Simulation summary

[scalar-relativistic r2SCAN] isolated neutral Be–Al atom pair, lowest-lying state found, measured from the free-atom dissociation limit (remark: not checked against measurements): E_int at R = 1.2 Å = 11.59 eV, E_int at R = 1.3 Å = 8.180 eV, E_int at R = 1.4 Å = 5.541 eV, E_int at R = 1.5 Å = 3.542 eV, E_int at R = 1.6 Å = 2.084 eV, E_int at R = 1.8 Å = 0.398 eV
[scalar-relativistic Hartree-Fock] isolated neutral Lu–Ir atom pair, lowest-lying state found, measured from the free-atom dissociation limit (remark: not checked against measurements): E_int at R = 0.45 Å = 7249.4 eV, E_int at R = 0.5 Å = 5090.8 eV, E_int at R = 0.6 Å = 2574.8 eV, E_int at R = 0.7 Å = 1387.0 eV, E_int at R = 0.8 Å = 783.2 eV, E_int at R = 0.9 Å = 454.1 eV
[scalar-relativistic MP2] isolated neutral Be–Ti atom pair, lowest-lying state found, measured from the free-atom dissociation limit (remark: not checked against measurements): E_int at R = 0.3 Å = 876.3 eV, E_int at R = 0.35 Å = 602.6 eV, E_int at R = 0.4 Å = 429.6 eV, E_int at R = 0.45 Å = 316.9 eV, E_int at R = 0.5 Å = 240.6 eV, E_int at R = 0.6 Å = 146.2 eV
[scalar-relativistic PBE0] isolated neutral B–As atom pair, lowest-lying state found, measured from the free-atom dissociation limit (remark: not checked against measurements): E_int at R = 0.35 Å = 971.7 eV, E_int at R = 0.4 Å = 699.2 eV, E_int at R = 0.45 Å = 502.2 eV, E_int at R = 0.5 Å = 364.4 eV, E_int at R = 0.6 Å = 201.5 eV, E_int at R = 0.7 Å = 119.0 eV
[scalar-relativistic MP2] isolated neutral C–P atom pair, lowest-lying state found, measured from the free-atom dissociation limit (remark: not checked against measurements): E_int at R = 0.3 Å = 971.4 eV, E_int at R = 0.35 Å = 673.5 eV, E_int at R = 0.4 Å = 477.6 eV, E_int at R = 0.45 Å = 346.6 eV, E_int at R = 0.5 Å = 257.6 eV, E_int at R = 0.6 Å = 152.1 eV
[scalar-relativistic LDA] isolated neutral Cr–Ge atom pair, lowest-lying state found, measured from the free-atom dissociation limit (remark: not checked against measurements): E_int at R = 2 Å = -1.684 eV, E_int at R = 2.2 Å = -2.300 eV
[scalar-relativistic MP2] isolated neutral Hg–Pb atom pair, lowest-lying state found, measured from the free-atom dissociation limit (remark: not checked against measurements): E_int at R = 0.9 Å = 660.2 eV, E_int at R = 1 Å = 417.4 eV, E_int at R = 1.1 Å = 269.6 eV
[scalar-relativistic CCSD(T)] isolated neutral Na–Se atom pair, lowest-lying state found, measured from the free-atom dissociation limit (remark: not checked against measurements): E_int at R = 1.1 Å = 39.57 eV, E_int at R = 1.2 Å = 26.80 eV, E_int at R = 1.3 Å = 18.50 eV, E_int at R = 1.4 Å = 12.76 eV, E_int at R = 1.5 Å = 8.595 eV, E_int at R = 1.6 Å = 5.506 eV
[scalar-relativistic r2SCAN] isolated neutral Sc–Lu atom pair, lowest-lying state found, measured from the free-atom dissociation limit (remark: not checked against measurements): E_int at R = 1.3 Å = 34.94 eV, E_int at R = 1.4 Å = 22.61 eV, E_int at R = 1.5 Å = 14.55 eV, E_int at R = 1.6 Å = 9.314 eV, E_int at R = 1.8 Å = 3.424 eV, E_int at R = 2 Å = 0.911 eV
[scalar-relativistic LDA] an isolated pair of neutral Li and Te atoms, lowest electronic state found, relative to the separate atoms (remark: not checked against measurements): E_int at R = 0.1 Å = 10375.4 eV, E_int at R = 0.125 Å = 7167.2 eV, E_int at R = 0.15 Å = 5236.7 eV, E_int at R = 0.2 Å = 3115.7 eV, E_int at R = 0.25 Å = 1987.0 eV, E_int at R = 0.3 Å = 1317.5 eV
[scalar-relativistic PBE0] an isolated pair of neutral Rb and Ir atoms, lowest electronic state found, relative to the separate atoms (remark: not checked against measurements): E_int at R = 0.8 Å = 607.8 eV, E_int at R = 0.9 Å = 371.4 eV, E_int at R = 1 Å = 228.5 eV
[scalar-relativistic MP2] isolated neutral Ar–Hf atom pair, lowest-lying state found, measured from the free-atom dissociation limit (remark: not checked against measurements; lacks spin-orbit coupling, which matters here): E_int at R = 1.6 Å = 14.10 eV, E_int at R = 1.8 Å = 6.706 eV, E_int at R = 2 Å = 3.219 eV, E_int at R = 2.2 Å = 1.626 eV, E_int at R = 2.4 Å = 0.885 eV, E_int at R = 2.6 Å = 0.514 eV